DFT results

Calculations on BaMo2O4(PO4)2 (space group P21/c) (temperature: 300) with HSE06 yield a lattice thermal conductivity in its best direction at 300 K by the Boltzmann equation in HSE06 of 3.06 W/(m K), a mean lattice thermal conductivity with one isotope of each element at 300 K by the Boltzmann equation in HSE06 of 2.04 W/(m K), a share of the heat-carrying phonons' scattering that is by four-phonon collisions at 300 K by the Boltzmann equation in HSE06 of 12.7 %, a free path beyond which half of the heat is carried at 300 K by the Boltzmann equation in HSE06 of 10.2 nm, a lattice thermal conductivity along a at 300 K by the Boltzmann equation in HSE06 of 3.00 W/(m K) and a lattice thermal conductivity along b at 300 K by the Boltzmann equation in HSE06 of 1.54 W/(m K).

Calculations on In2Ti2O7 (space group C2/m) (temperature: 300) with HSE06 yield a lattice thermal conductivity in its best direction at 300 K by the Boltzmann equation in HSE06 of 6.70 W/(m K), a mean lattice thermal conductivity with one isotope of each element at 300 K by the Boltzmann equation in HSE06 of 6.52 W/(m K), a share of the heat-carrying phonons' scattering that is by four-phonon collisions at 300 K by the Boltzmann equation in HSE06 of 8.9 %, a free path beyond which half of the heat is carried at 300 K by the Boltzmann equation in HSE06 of 45.4 nm, a lattice thermal conductivity along a at 300 K by the Boltzmann equation in HSE06 of 6.60 W/(m K) and a lattice thermal conductivity along b at 300 K by the Boltzmann equation in HSE06 of 6.43 W/(m K).

Calculations on InAlSe2 (space group I4/mcm) (temperature: 300) with HSE06 (remark: without scattering by electrons) yield a lattice thermal conductivity in its best direction at 300 K by the Boltzmann equation in HSE06 of 3.47 W/(m K), a mean lattice thermal conductivity with one isotope of each element at 300 K by the Boltzmann equation in HSE06 of 1.50 W/(m K), a lattice thermal conductivity along a at 300 K by the Boltzmann equation in HSE06 of 0.50 W/(m K), a lattice thermal conductivity along b at 300 K by the Boltzmann equation in HSE06 of 0.50 W/(m K) and a lattice thermal conductivity along c at 300 K by the Boltzmann equation in HSE06 of 3.47 W/(m K).

Calculations on Gd2MoO6 (space group P212121) (temperature: 300) with HSE06 (remark: without scattering by spins) yield a lattice thermal conductivity in its best direction at 300 K by the Boltzmann equation in HSE06 of 2.73 W/(m K), a mean lattice thermal conductivity with one isotope of each element at 300 K by the Boltzmann equation in HSE06 of 2.65 W/(m K), a lattice thermal conductivity along a at 300 K by the Boltzmann equation in HSE06 of 2.54 W/(m K), a lattice thermal conductivity along b at 300 K by the Boltzmann equation in HSE06 of 2.73 W/(m K) and a lattice thermal conductivity along c at 300 K by the Boltzmann equation in HSE06 of 2.65 W/(m K).

Calculations on SrCu2O3 (space group Cmmm) (temperature: 300) with HSE06 (remark: without scattering by spins) yield a lattice thermal conductivity in its best direction at 300 K by the Boltzmann equation in HSE06 of 10.95 W/(m K), a mean lattice thermal conductivity with one isotope of each element at 300 K by the Boltzmann equation in HSE06 of 7.87 W/(m K), a lattice thermal conductivity along a at 300 K by the Boltzmann equation in HSE06 of 10.95 W/(m K), a lattice thermal conductivity along b at 300 K by the Boltzmann equation in HSE06 of 8.25 W/(m K) and a lattice thermal conductivity along c at 300 K by the Boltzmann equation in HSE06 of 4.27 W/(m K).

With HSE06, we obtain for AlBN2 (space group Pmc21) a lattice thermal conductivity in its best direction at 300 K by the Boltzmann equation in HSE06 of 80.36 W/(m K) and a rise in the lattice thermal conductivity in HSE06 at 300 K with one isotope of each element of 1.41 %.

With HSE06, we obtain for stannite-type CuZn2GaSe4 (temperature: 300) a lattice thermal conductivity in its best direction at 300 K by the Boltzmann equation in HSE06 of 9.26 W/(m K), a mean lattice thermal conductivity with one isotope of each element at 300 K by the Boltzmann equation in HSE06 of 8.63 W/(m K), a share of the heat-carrying phonons' scattering that is by four-phonon collisions at 300 K by the Boltzmann equation in HSE06 of 12.9 %, a free path beyond which half of the heat is carried at 300 K by the Boltzmann equation in HSE06 of 133.6 nm, a lattice thermal conductivity along a at 300 K by the Boltzmann equation in HSE06 of 8.12 W/(m K) and a lattice thermal conductivity along b at 300 K by the Boltzmann equation in HSE06 of 8.12 W/(m K).

Calculations on Y2O2(O2) (space group C2/m) with HSE06 yield a lattice thermal conductivity in its best direction at 300 K by the Boltzmann equation in HSE06 of 17.86 W/(m K) and a rise in the lattice thermal conductivity in HSE06 at 300 K with one isotope of each element of 0.04 %.

Calculations on Zn2SnGeN4 (space group Pmn21) with HSE06 yield a lattice thermal conductivity in its best direction at 300 K by the Boltzmann equation in HSE06 of 49.95 W/(m K).

Measurements on CdSnP2 (I-42d) find a thermal conductivity of 14 W/(m K) (chalcopyrite, 300 K). Calculations on chalcopyrite CdSnP2 (space group I-42d) (temperature: 300) with HSE06 yield a lattice thermal conductivity in its best direction at 300 K by the Boltzmann equation in HSE06 of 20.42 W/(m K), a mean lattice thermal conductivity with one isotope of each element at 300 K by the Boltzmann equation in HSE06 of 20.60 W/(m K), a share of the heat-carrying phonons' scattering that is by four-phonon collisions at 300 K by the Boltzmann equation in HSE06 of 14.3 %, a free path beyond which half of the heat is carried at 300 K by the Boltzmann equation in HSE06 of 397.0 nm, a lattice thermal conductivity along a at 300 K by the Boltzmann equation in HSE06 of 19.34 W/(m K) and a lattice thermal conductivity along b at 300 K by the Boltzmann equation in HSE06 of 19.34 W/(m K).

Calculations on delafossite CuRhO2 with HSE06 yield a lattice thermal conductivity in its best direction at 300 K by the Boltzmann equation in HSE06 of 114.13 W/(m K).

In the lab, BaY2O4 (Pnma) shows a thermal conductivity of 3.1 W/(m K) (orthorhombic, 298 K). With HSE06, we obtain for BaY2O4 (space group Pnma) (temperature: 300) a lattice thermal conductivity in its best direction at 300 K by the Boltzmann equation in HSE06 of 8.13 W/(m K), a mean lattice thermal conductivity with one isotope of each element at 300 K by the Boltzmann equation in HSE06 of 4.99 W/(m K), a share of the heat-carrying phonons' scattering that is by four-phonon collisions at 300 K by the Boltzmann equation in HSE06 of 5.5 %, a free path beyond which half of the heat is carried at 300 K by the Boltzmann equation in HSE06 of 26.5 nm, a lattice thermal conductivity along a at 300 K by the Boltzmann equation in HSE06 of 3.69 W/(m K) and a lattice thermal conductivity along b at 300 K by the Boltzmann equation in HSE06 of 8.13 W/(m K).